Computed values

hydroxylated bixbyite In2O3(111) with 3.4 bridging OH/nm², reaction O-H* + InCp → O-In* + CpH (first ligand exchange), 1.78 nm² cell
functional: rev-vdW-DF2//r²SCAN+rVV10
remark: not checked against measurements
adsorption energy before reaction (negative if bound): -1.58 eV
reaction energy (from the separated reactants to the separated products): -0.16 eV
reaction energy (from the separated reactants to the adsorbed products, before desorption): -0.66 eV
desorption energy of the gaseous product: 0.50 eV

peroxide center from intrinsic hole trapping (q = +2) in InGaZnO4 quenched to the amorphous state at 270 K/ps, mean over sites at the top of the valence band
functional: HSE06 (relaxed in HSE06)
remark: a learned potential made the glass; not checked against measurements, and a related check on crystals missed; the sites that gave a value needn't be typical
effective correlation energy U: -0.27 eV

Al ad-cluster of 4 atoms on a freestanding MoS2 sheet one layer thick, lacking one in 16 of its top S atoms, lowest form found, unreacted with the surface
functional: HSE06+D3(BJ)//r²SCAN+rVV10
remark: the same calculation in r2SCAN+rVV10 missed its lab check; each separated part has a vacancy of its own
binding energy per atom against isolated adatoms (positive if bound): -0.21 eV
energy to split into adsorbed clusters of 2 and 2 atoms: -0.96 eV

Zn at the Σ13 (431)[-111] symmetric tilt grain boundary in bcc Mo, substituting for Mo 3.5 Å from the boundary plane, one solute atom per 1.01 nm²
functional: r2SCAN
remark: this method missed its lab check
segregation energy from a substitutional site in bulk Mo (negative if bound): 0.18 eV

the reaction CH2NH2* → CH2NH* + H* on Hf/N-terminated HfN(100)
functional: harmonic transition-state theory on optB88-vdW//rev-vdW-DF2
remark: the same calculation in rev-vdW-DF2 missed its lab check on barriers; the program warned about an electronic state; the barrier may be too low, as DFT didn't follow the whole path
log10 of the forward rate constant in s⁻¹ (200 °C): 1.1
log10 of the forward rate constant in s⁻¹ (300 °C): 3.1
log10 of the forward rate constant in s⁻¹ (400 °C): 4.5
log10 of the backward rate constant in s⁻¹ (300 °C, per site at unit coverages): -1.0

the gas-phase dissociation MnCl(CO)4⁻ → MnCl(CO)3⁻ + CO
functional: ωB97M-V//ωB97X-D3(BJ)
remark: not checked against measurements; the double hybrid and the other functionals disagree
dissociation energy at 0 K: 1.09 eV

gas-phase dissociative ionization e⁻ + MoO2Cl(OEt) → MoO2(OEt)⁺ + Cl + 2 e⁻
functional: ωB97M-V//ωB97X-D3(BJ)
remark: not checked against measurements
thermochemical threshold energy at 0 K: 12.80 eV

free pair of neutral tellurium and thallium atoms, lowest electronic state found
functional: scalar-relativistic r²SCAN
highest occupied orbital energy (0.9 Å apart): -2.55 eV
highest occupied orbital energy (1 Å apart): -2.30 eV
highest occupied orbital energy (1.1 Å apart): -2.59 eV
highest occupied orbital energy (1.2 Å apart): -3.03 eV
highest occupied orbital energy (1.3 Å apart): -3.48 eV
highest occupied orbital energy (1.4 Å apart): -3.87 eV

a-HfO2, reaction Hf-O + NH3 → Hf-NH2 + H-O of one molecule with one Hf-O bond, at one 2.2 Å bond picked as typical, with the attacked Hf bonded to 6 O, and the leaving O to 4 Hf at angles of 99°, 102° and 105° to the bond
functional: PBE0-D3(BJ) on r²SCAN+rVV10 geometries
remark: the same calculation in r2SCAN+rVV10 missed its lab check on reaction energies; a learned potential made the glass; other bonds change too; the search is unsure in glasses with a metal; the attacked bond doesn't fully break
reaction energy (from the free gas and the empty glass, negative if favourable): 1.98 eV

free pair of neutral neon and scandium atoms, lowest electronic state found, relative to the separate atoms
functional: scalar-relativistic MP2
remark: not checked against measurements
interaction energy (2.6 Å apart): 0.258 eV
interaction energy (2.8 Å apart): 0.177 eV
interaction energy (3 Å apart): 0.118 eV
interaction energy (3.25 Å apart): 0.067 eV

H_i near the a-HfO2/a-Al2O3 interface, 2.3 Å into the amorphous HfO2 from interface 2, bonded to 1 O at charge +1, bonded to 2 Hf at charge -1
functional: r2SCAN
remark: one site in one model; a metastable level in HSE06; the H stays a proton, with its electrons on the stack's own atoms; the same calculation in HSE06 missed its lab check
transition level above valence band of amorphous HfO2 (+1/0): 4.20 eV

heavily antimony-doped SnO2 (P42/mnm) with 3.12% tin-site substitution (8.6×10²⁰ cm⁻³), periodic array of neutral dopants, at the undoped r2SCAN lattice, no spin-orbit coupling
functional: TASK on r²SCAN geometries
remark: the same calculation in HSE06 missed its lab check
Fermi level above the valence band edge: 3.522 eV
rise of the absorption edge: 1.035 eV
optical effective mass of the electrons: 0.391 m_e
unscreened plasma energy: 1.74 eV

reaction Co(Me-amd)2* → Co(Me-amd)* + Me-amd* on Al/Co-terminated CoAl(110), Me-amd: N,N'-dimethylacetamidinate
functional: harmonic transition-state theory on optB88-vdW//rev-vdW-DF2
remark: the same calculation in rev-vdW-DF2 missed its lab check on barriers; DFT didn't follow the whole path
log10 of the forward rate constant in s⁻¹ (200 °C): 8.2
log10 of the forward rate constant in s⁻¹ (300 °C): 9.0
log10 of the forward rate constant in s⁻¹ (400 °C): 9.5
log10 of the backward rate constant in s⁻¹ (300 °C, per site at unit coverages): 6.7
log10 of the reaction probability per collision from the gas (300 °C): 0.0

Al(CH3)3F on W(110)
functional: rev-vdW-DF2
remark: a pose with a barely broken bond is lower; some starts fell apart, so it may be short-lived
net Bader charge on the adsorbate: -0.66 e
work function change on adsorption (one adsorbate per 1.14 nm²): -0.31 eV
highest harmonic wavenumber of the adsorbate: 3002 cm-1

amorphous In-Ga-Zn-O (In:Ga:Zn = 1:3:2), O atom (bonded to 2 Ga and 1 Zn at 1.81 to 2.04 Å), defect-free, quenched sample 5
functional: LAK on r²SCAN geometries
remark: such values missed their lab check; a learned potential made the glass
quadrupole coupling C_Q of ¹⁷O: -4.66 MHz

wet-etch step in which HF in water breaks the Si-C bond of the SiC or SiCO model cluster Si(OH)3-CH2CH2SiH3, 3 further explicit waters, etchant at 1 mol/L, associative path
functional: ωB97M-V/C-PCM//B3LYP-D4
remark: this method missed its lab check
Gibbs energy barrier at 25 °C (largest rise from the reactants or any minimum reached first): 168.2 kJ/mol
log10 of the Eyring rate per bond in s⁻¹ (25 °C, 1 mol/L of etchant): -16.7